Computed values

When hexagonal MnSb (11-20) is calculated with r2SCAN meta-GGA, the surface formation energy is 0.92 J/m^2.
When Mg5Te4S (132) in #82 is calculated with r2SCAN+rVV10, the surface formation energy is 0.51 J/m^2.